First-principles data

Ru(0001), with a quarter layer of O in hcp hollows (2×2), As atom (bonded to 3 H, and to Ru of the surface) of intact adsorbed AsH3, coverage 0.99 per nm² / r2SCAN+rVV10 (remark: at best metastable, as a reacted form is lower) / length of the As–H bond 1.51 Å / As–Ru bond length to the surface 2.44 Å / vertical offset Δz from the highest non-H atom of the pre-adsorption surface 1.3 Å
GaAs(100)-(2×2), ending in As dimers with one H each, surface As atom (bonded to H, As and 2 Ga; 0.4 Å below the surface's top heavy atom; one of 4 alike) / r2SCAN+rVV10 / length of the As–H bond 1.51 Å / As–As bond length 2.49 Å / length of the As–Ga bond 2.51 Å